DFT results

We ran LDA on a neutral K vacancy (site 2 of 2) in K2ZnBr4 [P21/m] (28-atom cell, from the pure elements) (remark: doubtful: it includes the strain energy of another functional's geometry) and found that its defect formation enthalpy ΔHf is 4.79 eV. When a copper atom occupying a silver lattice site (Cu_Ag) in B11 TiAg [P4/nmm] (site fraction 1/16) is calculated with r2SCAN, the ΔE_sub is 0.22 eV. We ran MS0 on LaIr2GeP [P4/nmm] and found that its DOS within ~0.2 eV of EF is 0.451 states/eV per atom. We ran r2SCAN on the (110) surface of RhAsS [P213] (4.1 Å film) and found that its mean NN distance is 2.246 Å, its vertical distance between the film's topmost and bottommost nuclei is 4.177 Å and its shortest interatomic distance d_min is 2.217 Å. When a neutral bismuth-site vacancy (V_Bi) in Sr2BiF2 [I4/mmm] (calculated in a cell of 25 atoms) is calculated with r2SCAN, the DOS within ~0.4 eV of EF is 0.213 states/eV per atom. When Sr2P [R-3m] is calculated with HSE06, the calculated band gap Eg is 0.00 eV. We ran LDA on the Sc5Cu4Al (101) surface [P4/mmm] (d_slab = 12.6 Å) and found that its work function φ is 3.81 eV. We ran mBJ on an arsenic atom occupying a sulfur lattice site (As_S) (site 1 of 2) in SrB2S4 [P2/m] (site fraction 1/16) and found that its net spin magnetisation per cell is 1 μB and its maximum spin magnetic moment on a single atom is 0.403 μB. When a ruthenium atom occupying a cobalt lattice site (Ru_Co) in Mn2CoAl [F-43m] (site fraction 1/8) is calculated with r2SCAN, the ΔE_sub is -0.33 eV. We ran PBEsol on Sc substituting for Ti in TiAuAl [F-43m] (1 in 8) and found that its net spin magnetisation per cell is 1 μB and its maximum spin magnetic moment on a single atom is 0.085 μB. When AlIn5P2As3Sb [Pm] is calculated with PET-OMAD-S (machine-learned potential), the GH is 25.56 GPa, the polycrystalline Young's modulus (Hill) is 66.52 GPa, the largest normal-mode wavenumber at the simulation cell's Brillouin-zone center is 356.8 cm^-1, the mixing enthalpy with respect to Pmm2 In6P2As3Sb and Pmm2 Al6P2As3Sb is 5.082 meV/atom, the ν (Hill average) is 0.301 and the Vickers hardness (empirical model) is 3.860 GPa. We ran vdW-DF3-opt1 on the Ca4IrCu (001) surface [C2/c] (d_slab = 10.6 Å) and found that its DOS within ~0.2 eV of EF is 0.663 states/eV per atom.